First-principles data

When the (0001) surface of Mg₂Ga (P6₃/mmc) (slab thickness = 21.6 Å) is calculated with r2SCAN meta-GGA (remark: doubtful), the work function is 3.81 eV.
We ran SOGGA11 on Nb₁₁ReAl₄ (Cc) (far configuration) and found that its density of states within about 0.4 eV of the Fermi level is 1.111 states/eV per atom.
When substitutional Si on the Sb site (Si_Sb) in Ba₂Mg₄Sn₃Sb (P4̄m2) (substituted fraction x = 1/4) is calculated with HSE06 hybrid DFT (remark: doubtful), the density of states within about 0.4 eV of the Fermi level is 0.214 states/eV per atom.
When ScNiZnAl (Imm2) is calculated with DFT (PBEsol), the elastic Debye temperature is 410.8 K.